First-principles data

| Compound | Space group | System | Theory | Remark | Result |
|---|---|---|---|---|---|
| MoGe2 | Pnma | (001) surface | r²SCAN | - | adsorption energy of CO calculated with the r²SCAN functional -1.49 eV |
| Hf4Zr2N5 (hafnium zirconium nitride) | C2/m | (10-1) surface, slab: large | r²SCAN | - | adsorption energy of CO calculated with the r²SCAN functional -3.95 eV |
| ZrTi2Te (zirconium titanium telluride) | I-4 | (110) surface, slab: large | r²SCAN | - | adsorption energy of CO calculated with the r²SCAN functional -2.35 eV |
| Ni3Sn2Sb (nickel tin antimonide) | Cmcm | - | r²SCAN | −1.42 eV and −1.70 eV on other faces | adsorption energy of CO calculated with the r²SCAN functional -1.66 eV |
| MnRuSb6 (manganese ruthenium antimonide) | C2/m | (001) surface, slab: large | r²SCAN | - | adsorption energy of CO calculated with the r²SCAN functional -0.90 eV |
| K-Ag-Cd compound KAg5Cd7 | Imm2 | (011) surface | r²SCAN | - | adsorption energy of CO calculated with the r²SCAN functional -0.42 eV |
| CaNi4P3 (calcium nickel phosphide) | P4/mmm | (102) surface | r²SCAN | - | adsorption energy of CO calculated with the r²SCAN functional -1.44 eV |
| CaPt2Ge2 (calcium platinum germanide) | P4/nmm | (100) surface | r²SCAN | - | adsorption energy of CO calculated with the r²SCAN functional -1.033 eV |
| Er2Os | Pnma | - | r²SCAN | −2.50 eV and −3.50 eV on other faces | adsorption energy of CO calculated with the r²SCAN functional -2.89 eV |
| Ti4O (titanium oxide) | R-3 | (11-26) surface | r²SCAN | - | adsorption energy of CO calculated with the r²SCAN functional -4.533 eV |
| ZrNb2C3 (zirconium niobium carbide) | P-3m1 | (01-12) surface, slab: large | r²SCAN | - | adsorption energy of CO calculated with the r²SCAN functional -0.883 eV |
| L21 Cu2HfAl | - | (110) surface, slab: large | r²SCAN | - | adsorption energy of CO calculated with the r²SCAN functional -2.539 eV |
| Pd7Se4 (palladium selenide) | P21212 | (120) surface, slab: large | r²SCAN | - | adsorption energy of CO calculated with the r²SCAN functional -1.347 eV |
| MnP-type palladium monosilicide | - | (111) surface, slab: large | r²SCAN | - | adsorption energy of CO calculated with the r²SCAN functional -1.184 eV |
| palladium (Pd) | Fm-3m | (111) surface | r²SCAN | - | adsorption energy of CO calculated with the r²SCAN functional -2.09 eV |
| Pt | Fm-3m | (111) surface, slab: large | r²SCAN | - | adsorption energy of CO calculated with the r²SCAN functional -1.911 eV |
| Ti4SiN3 | P63/mmc | (10-10) surface | r²SCAN | - | adsorption energy of CO calculated with the r²SCAN functional -1.249 eV |
| Ta8Mn | I4/mmm | (110) surface | r²SCAN | - | adsorption energy of CO calculated with the r²SCAN functional -3.04 eV; energy of carbon adsorption with the regularized-restored SCAN (r²SCAN) functional -0.01 eV; ΔE(C*) − ΔE(CO*) computed with r2SCAN 3.03 eV |
| Pr-Pd-Au compound PrPdAu | C2/m | (001) surface | r²SCAN | - | adsorption energy of CO calculated with the r²SCAN functional -0.67 eV |
| Y-Mg-Rh compound YMg2Rh3 | P-3m1 | (11-20) surface | r²SCAN | - | adsorption energy of CO calculated with the r²SCAN functional -2.45 eV |
| Cu3Au-type Pt3In | - | (111) surface | r²SCAN | - | adsorption energy of CO calculated with the r²SCAN functional -2.057 eV |
| YPtGe (yttrium platinum germanide) | Pnma | (101) surface | r²SCAN | - | adsorption energy of CO calculated with the r²SCAN functional -1.577 eV |
| La-Ir-Ga compound LaIr2Ga3 | Cmcm | (100) surface | r²SCAN | - | adsorption energy of CO calculated with the r²SCAN functional -1.09 eV |
| UHfTa2C4 (uranium hafnium tantalum carbide) | R3m | (01-18) surface | r²SCAN | - | adsorption energy of CO calculated with the r²SCAN functional -2.247 eV |
| Fe3C-type Pt3Si | - | (011) surface | r²SCAN | - | adsorption energy of CO calculated with the r²SCAN functional -1.834 eV |
| Hf8C5 (hafnium carbide) | R-3m | - | r²SCAN | −3.71 eV on another face | adsorption energy of CO calculated with the r²SCAN functional -4.707 eV |
| ThPt2Ge2 (thorium platinum germanide) | P4/nmm | (112) surface | r²SCAN | - | adsorption energy of CO calculated with the r²SCAN functional -1.219 eV |
| NaCl-type hafnium carbide | - | (100) surface | r²SCAN | - | adsorption energy of CO calculated with the r²SCAN functional -1.36 eV |
| Hf3Ni4As4 (hafnium nickel arsenide) | Immm | (110) surface, slab: large | r²SCAN | - | adsorption energy of CO calculated with the r²SCAN functional -1.289 eV |
| Ca-Pd-Al compound CaPdAl | Pbcm | (100) surface | r²SCAN | - | adsorption energy of CO calculated with the r²SCAN functional -1.51 eV |
| antiperovskite Ni3CdN | - | (100) surface | r²SCAN | - | adsorption energy of CO calculated with the r²SCAN functional -2.03 eV |